LiCo₂AlO₄ [Pmn2₁] / r²SCAN+U / site magnetic moment (max.): 2.48 μ_B / net magnetization: 0.00 T / energetic preference for ferromagnetism over the lowest-lying alternative ordering: -28 meV per magnetic atom